* Ni3Cu2Al (P-3m1): r2SCAN meta-GGA nearest-neighbour bond length d(Ni–Al) 2.45 Å, distance between nearest copper atoms 2.50 Å
* Pt$_2$CeCaAs$_2$ (No. 164): r2SCAN meta-GGA wavelength at the reflectance minimum 440 nm, reflectance at the dip minimum 33 %
* Sr$_3$Sb (No. 62): r2SCAN+rVV10 V$_{zz}$(Sb) -8.06 ×10²¹ V/m², EFG asymmetry parameter η at the Sb site 0.03, magnitude of e²qQ/h at the Sb site 106 MHz, maximum antimony nuclear quadrupole resonance (NQR) frequency 31.7 MHz
* C$_6$H$_{10}$N$_4$O$_4$ (No. 2): r2SCAN+rVV10 mean net atomic charge of C from Bader analysis 1.36 e, mean net atomic charge of H from Bader analysis 0.21 e, mean net atomic charge of O from Bader analysis -1.24 e, mean net atomic charge of N from Bader analysis -1.34 e